- amorphous phase of InGaZnO₄ (270 K/ps quench), O atom (bonded to 1 In, 1 Ga and 1 Zn; 2.86 Å from the defect) at an O vacancy (charge 0; the missing O was bonded to 2 In, 1 Ga and 1 Zn; nearest metals Ga at 1.6 Å, In at 1.9 Å, Zn at 2.0 Å, In at 2.3 Å and In at 3.6 Å): r2SCAN (remark: such values missed their lab check; a learned potential made the glass) C_Q (e²qQ/h) of ¹⁷O 2.73 MHz, quadrupolar asymmetry parameter ηQ 0.89